[HSE06 on r²SCAN geometries] a-InGaZnO (In:Ga:Zn = 2:1:2), In atom (bonded to 6 O; 3.64 Å from the defect) at interstitial H (charge -1; as H on metal; nearest metals In at 1.8 Å, Zn at 1.8 Å, In at 3.0 Å, Zn at 3.1 Å and Zn at 3.2 Å) (remark: such values missed their lab check, which had only other elements; a learned potential made the glass; usually not the lowest form at this charge): quadrupole coupling constant C_Q of ¹¹⁵In = 195 MHz